At the r2SCAN level, orthorhombic SrWON₂ (Pmc2₁, No. 26) shows an energy of formation of -1.6 eV per atom.
At the r²SCAN+rVV10 level, triclinic C₈H₂₈Cu₂N₁₂O₆S₆ (P-1, No. 2) shows an energy of formation of -0.4 eV per atom.
According to r2SCAN, Ti6InSn (Amm2) has an energy of formation of -0.3 eV per atom.
According to r²SCAN+U+rVV10, monoclinic MgFeBr₄ (C2/m, No. 12) has an energy of formation of -1.3 eV per atom.